DFT results

Within GGA-PBEsol, CaTlO6I [P312, trigonal] is found to have a volume of 14.1 Å³/atom.
Within r²SCAN+D3(BJ), BiSeCl [P63mc] (on the lattice of BiSeBr) (remark: without LO-TO splitting) is found to have a highest optical phonon frequency at Γ of 208 cm-1.
MgIrZn intermetallic [Amm2, orthorhombic] was studied in r²SCAN, where its resistivity ρ at 300 K equals 9.3 micro-ohm cm.
Cu2ZnGeTe2S2 [Fmm2, orthorhombic] was studied in SevenNet-0 (machine-learned potential), where its transverse sound velocity vt of the polycrystalline aggregate equals 1.522 km s⁻¹ and its Debye characteristic temperature from elastic data equals 179.5 K.
Within PET-OMat-S (machine-learned potential), Ti2Ta2C3 (titanium tantalum carbide) [C2/m, monoclinic] is found to have a volume of 12.2 Å³/atom.
Within HSE, LaCd intermetallic [Cmcm, orthorhombic] is found to have an electronic DOS in a window of about ±0.2 eV centered on the Fermi energy of 0.839 states/eV per atom and a ⟨vF⟩ of 3.564 10⁵ m/s.
Within HSE, SrPtGe3 (strontium platinum germanide) [I4mm, tetragonal] (+3.6% uniaxial strain along [001], other dimensions held) (remark: without LO-TO splitting) is found to have a highest optical phonon frequency at Γ of 205 cm-1.
SrMg5P4 (strontium magnesium phosphide) [P-3m1, trigonal] was studied in r²SCAN (remark: without LO-TO splitting), where its highest optical phonon frequency at Γ equals 361 cm-1.
Ba2AlNbO6 (barium aluminum niobium oxide) [Fm-3m, cubic] was studied in rSCAN (remark: doubtful), where its reciprocal of the direction-averaged inverse hole effective mass equals 1.216 m_0.
Cs3VO4 (cesium vanadium oxide) [Imm2, orthorhombic] was studied in SG4 (remark: doubtful), where its reciprocal of the direction-averaged inverse hole effective mass equals 4.069 m_0.
Ir4Cu3 intermetallic [R3, rhombohedral] was studied in HSE, where its calculated electronic band gap equals 0.00 eV.
MnSe2 (manganese selenide) [P63/mmc, hexagonal] (on the lattice of VSe2) was studied in GGA-PBEsol, where its net magnetization equals 0.84 μB per atom. Experimentally, MnSe2 (P-3m1) has a saturation moment per atom of 1.3 μB (monolayer, film, approximate, MBE-grown on GaSe-seeded GaAs).
Within r²SCAN, MoFeIr2 intermetallic [I-4m2, tetragonal] is found to have a lowest optical-branch frequency at the BZ center (negative for an imaginary mode) of 121.6 cm-1.
HfPd6Cd intermetallic [P4/mmm, tetragonal] was studied in r²SCAN (remark: without LO-TO splitting), where its highest optical phonon frequency at Γ equals 195 cm-1.
Ni3AuIn8 intermetallic [Pm-3m, cubic] was studied in rSCAN, where its electronic DOS in a window of about ±0.4 eV centered on the Fermi energy equals 0.419 states/eV per atom.
Within r²SCAN, MoCoSi [P-62m] is found to have a density of 8.149 g/cm³, a mean nearest-neighbour distance of 2.365 angstrom, a unit cell dimension a of 6.000 angstrom, a cell parameter along the c axis of 3.587 angstrom and an average distance from the Mo site to its 15 nearest neighbors of 2.789 angstrom.
cubic TiAl3 was studied in r²SCAN, where its unit cell dimension a equals 3.954 angstrom, its density equals 3.460 g/cm³ and its mean nearest-neighbour distance equals 2.796 angstrom. Experimentally, it has a = 3.972 Å (metastable L1_2, AuCu3 type, made by splat cooling). Experimentally, TiAl3 (I4/mmm) has a density of 3.4 g/cm³.
Within GGA-PBEsol, LiBaSb (lithium barium antimonide) [P63/mmc, hexagonal] is found to have a calculated direct gap Eg,dir of 0.775 eV.
Within GGA-PBEsol, L12 Ni3Co (+0.8% biaxial strain in the (001) plane) is found to have a net magnetization of 0.91 μB per atom. As measured, unstrained Co0.25Ni0.75 (alloy, Fm-3m) has a saturation moment per atom of 0.89 μB.
fcc Pd (-0.8% uniaxial strain along [111]) was studied in r²SCAN, where its resistivity ρ at 300 K equals 9.4 micro-ohm cm. Experiment gives unstrained Pd (Fm-3m) a resistivity of 10.8 μΩ cm (bulk value).
Y2AlSi2 (yttrium aluminum silicide) [Immm, orthorhombic] was studied in GGA-PBEsol, where its lowest optical-branch frequency at the BZ center (negative for an imaginary mode) equals 143.4 cm-1.
Within PET-OMAD-S+D3(BJ) (machine-learned potential), GaAl4Sb5 [R3m] (remark: without LO-TO splitting) is found to have a highest optical phonon frequency at Γ of 338 cm-1.
Within HSE, Sn3S4Te2 [P-3m1] is found to have an electronic DOS in a window of about ±0.2 eV centered on the Fermi energy of 0.244 states/eV per atom.
Within r²SCAN, CoPtSi4 (cobalt platinum silicide) [P4/mmm, tetragonal] (at 12 GPa) is found to have a unit cell dimension a of 3.728 angstrom, a cell parameter along the c axis of 5.729 angstrom, a density of 7.640 g/cm³, a mean nearest-neighbour distance of 2.296 angstrom, a distance from platinum to the closest atom in its first coordination shell of 2.440 angstrom and a distance from platinum to the furthest atom in its first coordination sphere of 2.440 angstrom.